Simulation summary

GdCoIn₅ [P4/mmm], (112) surface plane by r2SCAN -> adsorption energy of whole H2O in r2SCAN -0.81 eV
Bi₂CdO₄ [P2/c] by r2SCAN -> net moment 0.00 μB/atom
Mn₂Ni [I4/mmm], (101) surface plane by r2SCAN -> surface energy 1.96 J/m2
Ca₂PI [R-3m], (0001) surface plane by r²SCAN+rVV10 (remark: may be polar) -> surface energy 1.01 J/m2